{"formula": "ordered Ga0.8Al0.2P (100) surface", "sg": "I-4, No. 82", "case": "17.4 Å thin film", "xc": "PBE+D3", "remark": "doubtful: it includes the strain energy of another functional's geometry", "surface energy per unit area [J/m²]": 1.33}
{"formula": "Zr2Au (100) surface", "sg": "I4/mmm, No. 139", "case": "6.6 Å thin film", "xc": "PBE", "WF [eV]": 3.55}